Relaxed structures from a DFT study of a vacancy of Si next to interstitial F in SiC (P63mc)

They can include metastable forms and reference structures, such as a clean host or a free molecule. Learned potentials proposed many of the starting structures, and made any amorphous part.

A periodic cell (C80FSi79, charge -1, net moment 2 μB), relaxed in HSE06:
160
Lattice="-6.1558 10.6622 0 7.6948 -2.6655 -10.0772 -12.3116 -5.3311 0" pbc="T T T"
F 1.555 -2.659 -9.406
C -6.159 -5.335 -8.189
C -3.081 -5.334 -8.194
C -7.696 -2.664 -8.189
C -4.621 -2.669 -8.192
C -1.536 -2.671 -8.193
C 4.614 -2.669 -8.185
C -9.235 -0.002 -8.19
C -6.154 0.001 -8.194
C -3.073 -0.003 -8.193
C 0.006 -0.004 -8.189
C 3.074 -0.004 -8.187
C -10.771 2.663 -8.187
C -7.696 2.662 -8.19
C -4.615 2.669 -8.192
C -1.537 2.666 -8.188
C 1.537 2.663 -8.191
C -6.157 5.335 -8.192
C -3.076 5.336 -8.188
C -0.001 5.331 -8.189
C 1.541 -2.666 -7.99
Si -4.618 -6.221 -7.559
Si -6.158 -3.557 -7.56
Si -3.078 -3.555 -7.566
Si -7.693 -0.888 -7.561
Si -4.615 -0.89 -7.565
Si -1.533 -0.894 -7.564
Si 4.613 -0.892 -7.557
Si -9.234 1.775 -7.557
Si -6.153 1.778 -7.564
Si -3.076 1.776 -7.564
Si -0.002 1.774 -7.56
Si 3.077 1.775 -7.563
Si -7.695 4.442 -7.565
Si -4.617 4.449 -7.563
Si -1.541 4.441 -7.559
Si 1.536 4.439 -7.562
Si 0.001 7.108 -7.558
Si -0.033 -3.574 -7.51
Si 1.539 -0.851 -7.504
Si -3.044 7.088 -7.503
C -7.695 -6.221 -5.657
C -9.237 -3.556 -5.669
C -6.157 -3.556 -5.668
C -3.076 -3.557 -5.672
C -10.777 -0.893 -5.67
C -7.695 -0.889 -5.672
C -4.616 -0.89 -5.675
C -1.533 -0.893 -5.668
C -12.309 1.776 -5.66
C -9.233 1.775 -5.666
C -6.155 1.777 -5.674
C -3.078 1.776 -5.67
C -0.003 1.774 -5.663
C -10.773 4.441 -5.663
C -7.695 4.444 -5.672
C -4.617 4.448 -5.667
C -1.54 4.44 -5.661
C 1.54 -0.879 -5.626
C -6.163 7.103 -5.631
C -3.067 7.103 -5.624
Si -9.229 -5.326 -5.024
Si -6.155 -5.329 -5.035
Si -7.699 -2.666 -5.047
Si -4.613 -2.666 -5.048
Si -1.545 -2.666 -5.029
Si -9.237 -0.006 -5.047
Si -6.155 0 -5.043
Si -3.075 -0.005 -5.049
Si -0.006 0.002 -5.025
Si -13.842 2.667 -5.023
Si -10.768 2.664 -5.036
Si -7.692 2.668 -5.048
Si -4.619 2.669 -5.048
Si -1.543 2.662 -5.038
Si 1.536 2.663 -5.04
Si -9.232 5.331 -5.04
Si -6.158 5.324 -5.029
Si -3.077 5.323 -5.024
Si 0 5.328 -5.038
Si -4.616 7.996 -5.019
C -10.778 -2.67 -3.152
C -7.705 -2.668 -3.173
C -4.608 -2.666 -3.174
C -12.314 -0.002 -3.15
C -9.241 -0.01 -3.174
C -6.156 -0.001 -3.156
C -3.072 -0.008 -3.174
C -7.69 2.672 -3.174
C -4.62 2.673 -3.173
C -9.233 5.33 -3.152
C -9.23 -5.33 -3.142
C -0.004 -0.001 -3.142
C -13.844 2.668 -3.139
C -10.768 2.663 -3.147
C -1.545 2.661 -3.148
C -12.309 5.334 -3.146
C -6.156 5.328 -3.145
C -3.078 5.327 -3.141
C -7.696 7.996 -3.144
C -4.616 7.996 -3.137
Si -10.773 -4.444 -2.516
Si -7.692 -4.434 -2.512
Si -12.317 -1.781 -2.519
Si -9.232 -1.777 -2.529
Si -6.157 -1.784 -2.53
Si -3.084 -1.774 -2.525
Si -13.85 0.887 -2.515
Si -10.767 0.882 -2.516
Si -7.702 0.889 -2.529
Si -4.611 0.89 -2.532
Si -1.549 0.883 -2.512
Si -6.156 3.545 -2.525
Si -3.087 3.547 -2.512
Si -15.387 3.555 -2.512
Si -12.304 3.558 -2.513
Si -9.223 3.55 -2.516
Si -10.769 6.229 -2.516
Si -7.696 6.218 -2.518
Si -4.618 6.215 -2.513
Si -6.159 8.885 -2.513
C -6.158 -2.017 -0.731
C -7.904 1.004 -0.732
C -4.4 1.012 -0.733
C -10.768 -4.447 -0.623
C -12.318 -1.781 -0.625
C -9.243 -1.784 -0.634
C -13.856 0.895 -0.623
C -10.801 0.879 -0.622
C -1.514 0.88 -0.618
C -15.393 3.546 -0.621
C -12.307 3.557 -0.621
C -9.234 3.571 -0.621
C -6.155 3.557 -0.63
C -3.072 3.578 -0.618
C -13.866 6.199 -0.619
C -10.755 6.211 -0.621
C -7.692 6.221 -0.624
C -4.62 6.219 -0.621
C -9.228 8.883 -0.63
C -6.153 8.883 -0.62
Si -10.775 -2.668 -0.008
Si -7.697 -2.665 -0.014
Si -15.389 0.009 -0.001
Si -12.324 -0.003 -0.004
Si -9.234 -0.004 -0.016
Si -3.077 -0.003 -0.008
Si -13.846 2.669 -0.004
Si -10.765 2.661 -0.008
Si -7.69 2.658 -0.013
Si -4.618 2.666 -0.01
Si -1.546 2.66 -0.004
Si -18.457 5.329 0
Si -15.391 5.321 -0.002
Si -12.307 5.339 -0.007
Si -9.231 5.331 -0.002
Si -6.158 5.326 -0.005
Si -10.775 8.003 -0.012
Si -7.697 7.997 -0.004
Si -4.619 7.992 -0.001

A periodic cell (C80FSi79, charge -3), relaxed in HSE06:
160
Lattice="-6.1558 10.6622 0 7.6948 -2.6655 -10.0772 -12.3116 -5.3311 0" pbc="T T T"
F 1.568 -2.651 -9.361
C -6.16 -5.336 -8.188
C -3.081 -5.334 -8.196
C -7.696 -2.661 -8.187
C -4.626 -2.67 -8.191
C -1.538 -2.671 -8.199
C 4.615 -2.668 -8.188
C -9.237 -0.003 -8.189
C -6.154 0.002 -8.196
C -3.073 -0.003 -8.194
C 0.006 -0.005 -8.194
C 3.075 -0.004 -8.192
C -10.767 2.662 -8.184
C -7.699 2.659 -8.188
C -4.613 2.671 -8.193
C -1.535 2.667 -8.184
C 1.536 2.661 -8.193
C -6.158 5.333 -8.198
C -3.076 5.337 -8.193
C -0.002 5.332 -8.19
C 1.542 -2.665 -7.97
Si -4.618 -6.22 -7.56
Si -6.16 -3.558 -7.559
Si -3.074 -3.553 -7.573
Si -7.693 -0.887 -7.558
Si -4.614 -0.89 -7.565
Si -1.527 -0.898 -7.571
Si 4.607 -0.895 -7.562
Si -9.233 1.774 -7.554
Si -6.151 1.78 -7.563
Si -3.076 1.777 -7.565
Si -0.004 1.767 -7.565
Si 3.076 1.769 -7.569
Si -7.69 4.444 -7.572
Si -1.547 4.443 -7.564
Si 1.532 4.437 -7.565
Si -4.617 4.456 -7.57
Si -0.004 7.112 -7.564
Si -0.034 -3.575 -7.517
Si 1.539 -0.85 -7.506
Si -3.043 7.088 -7.505
C -7.695 -6.22 -5.655
C -9.239 -3.556 -5.673
C -6.158 -3.555 -5.668
C -3.076 -3.558 -5.676
C -10.779 -0.894 -5.673
C -7.694 -0.887 -5.674
C -4.617 -0.889 -5.679
C -1.533 -0.894 -5.671
C -12.308 1.776 -5.66
C -9.233 1.773 -5.665
C -6.155 1.776 -5.678
C -3.079 1.775 -5.671
C -0.005 1.774 -5.662
C -10.773 4.441 -5.661
C -7.696 4.444 -5.676
C -1.541 4.44 -5.661
C -4.617 4.45 -5.671
C 1.54 -0.876 -5.621
C -6.165 7.102 -5.63
C -3.063 7.102 -5.619
Si -9.229 -5.324 -5.021
Si -6.155 -5.327 -5.03
Si -7.701 -2.663 -5.042
Si -4.612 -2.664 -5.044
Si -1.546 -2.666 -5.029
Si -9.235 -0.009 -5.041
Si -6.154 0.001 -5.019
Si -3.076 -0.008 -5.046
Si -0.008 0.001 -5.022
Si -13.841 2.668 -5.021
Si -10.766 2.662 -5.03
Si -7.688 2.667 -5.043
Si -4.621 2.67 -5.045
Si -1.546 2.66 -5.034
Si 1.535 2.661 -5.039
Si -9.231 5.331 -5.036
Si -6.159 5.324 -5.029
Si -3.078 5.322 -5.021
Si -0.001 5.327 -5.035
Si -4.617 7.996 -5.021
C -10.782 -2.672 -3.153
C -7.711 -2.666 -3.18
C -4.604 -2.664 -3.182
C -9.244 -0.016 -3.18
C -6.155 0 -3.162
C -3.071 -0.014 -3.183
C -7.687 2.674 -3.181
C -4.625 2.677 -3.182
C -9.234 5.329 -3.15
C -9.227 -5.329 -3.139
C -12.314 -0.002 -3.149
C -0.006 0 -3.139
C -13.842 2.669 -3.137
C -10.766 2.662 -3.143
C -1.549 2.659 -3.144
C -12.307 5.338 -3.143
C -6.156 5.329 -3.145
C -3.078 5.325 -3.139
C -7.695 7.995 -3.145
C -4.615 7.995 -3.137
Si -10.773 -4.445 -2.514
Si -7.687 -4.422 -2.499
Si -12.32 -1.783 -2.516
Si -9.228 -1.775 -2.527
Si -6.158 -1.785 -2.491
Si -3.09 -1.771 -2.525
Si -13.851 0.886 -2.512
Si -10.756 0.879 -2.503
Si -7.703 0.889 -2.492
Si -4.607 0.893 -2.495
Si -1.562 0.879 -2.499
Si -9.214 3.544 -2.503
Si -6.156 3.538 -2.524
Si -3.097 3.537 -2.498
Si -15.387 3.556 -2.511
Si -12.299 3.561 -2.508
Si -10.769 6.241 -2.503
Si -7.697 6.217 -2.516
Si -4.62 6.213 -2.512
Si -6.161 8.885 -2.512
C -4.358 1.036 -0.756
C -6.162 -2.051 -0.748
C -7.936 1.017 -0.749
C -10.759 -4.449 -0.622
C -12.32 -1.783 -0.623
C -9.243 -1.784 -0.638
C -13.861 0.904 -0.622
C -10.825 0.873 -0.614
C -1.488 0.873 -0.608
C -15.399 3.537 -0.62
C -12.305 3.56 -0.619
C -9.233 3.588 -0.612
C -6.155 3.552 -0.634
C -3.065 3.604 -0.609
C -13.879 6.181 -0.611
C -10.739 6.204 -0.612
C -7.689 6.223 -0.622
C -4.625 6.218 -0.62
C -9.23 8.886 -0.634
C -6.152 8.882 -0.619
Si -10.765 -2.663 -0.014
Si -7.664 -2.657 -0.044
Si -15.388 0.016 -0.001
Si -12.333 -0.002 -0.005
Si -9.212 0.02 -0.045
Si -3.098 0.025 -0.039
Si -7.701 2.62 -0.042
Si -4.605 2.632 -0.04
Si -13.843 2.673 -0.006
Si -10.757 2.659 -0.014
Si -1.551 2.656 -0.009
Si -18.448 5.331 0
Si -15.39 5.314 -0.001
Si -12.303 5.349 -0.012
Si -9.232 5.331 -0.002
Si -6.161 5.312 -0.011
Si -10.811 8.014 -0.042
Si -7.708 8.002 -0.01
Si -4.623 7.987 -0.002
